Simulation summary

Si(111):H, one H on each top Si atom, after substituting Cl for 0.9 H per nm², reaction H(surface) + HCl(g) → Cl(surface) + H2(g), surface unit cell of 1.15 nm² by r2SCAN+rVV10 (remark: this method missed its lab check on metals) => cumulative average reaction energy up to this coverage, starting from zero -0.88 eV
AlN(0001), with NH2 on three in four of the top Al atoms and NH3 on the rest, after adsorbing 6.0 HF per nm², reaction HF(g) → HF(surface, split or whole), 1.00 nm² cell by HSE06//r2SCAN+rVV10 (remark: not checked against measurements; the polar slab has an unscreened field) => cumulative average reaction energy up to this coverage, starting from zero -1.69 eV, ΔE$_r$ averaged over the coverage interval starting at 4.0 nm⁻² and ending at this coverage -1.79 eV
Al(110) surface carrying 4.4 adsorbed bromine atoms per nm², with no termination before adsorption, reaction 1/2 Br2(g) → Br(surface), surface unit cell of 0.90 nm² by r2SCAN+rVV10 (remark: this method missed its lab check) => cumulative average reaction energy up to this coverage, starting from zero -2.18 eV, ΔE$_r$ averaged over the coverage interval starting at 2.2 nm⁻² and ending at this coverage -2.17 eV
Cu(111) surface carrying 9.1 adsorbed hydrogen atoms per nm², with no termination before adsorption, reaction H(g) → H(surface), surface unit cell of 0.66 nm² by rev-vdW-DF2//r2SCAN+rVV10 (remark: r2SCAN+rVV10 missed its lab check) => cumulative average reaction energy up to this coverage, starting from zero -2.64 eV